r²SCAN+rVV10 gives HfO2:N,H in the polar Pca21 orthorhombic phase, 3.12% N and 3.12% H anion-site substitution (no applied stress or strain, modeled with a Hf32O60N2H2 cell) a Bader charge of Hf (average) of 2.71 e, a Bader charge of O (average) of -1.37 e, a Bader charge of N (average) of -1.70 e and a Bader charge of H (average) of -0.66 e.
r²SCAN+rVV10 predicts that gallium-doped Hf0.5Zr0.5O2, monoclinic P21/c polymorph, 12.5% cation-site substitution, 3.12% of O sites vacant as compensation (epitaxial constraint: polar phase (111), biaxial strain 0%, orientation of lowest energy for this phase, 1 SQS, Hf14Zr14Ga4O62) (remark: the monoclinic phase is strongly distorted) has a Bader charge of Hf (average) of 2.73 e.